Calculated properties

Within r2SCAN+rVV10, a Cl atom (bonded to O of the surface) of reacted Cl2 (split into Cl (on O) and Cl (on Ga)) on pristine (010) facet of β-phase Ga2O3 (adsorbate coverage of 0.73 per nm²) (remark: the surface is metastable, as it has a lower form; other products may be lower) is found to have a chlorine–oxygen bond distance to the surface of 1.69 angstrom and a height z (z = 0 at the top heavy atom of the adsorbate-free surface) of 1.4 angstrom.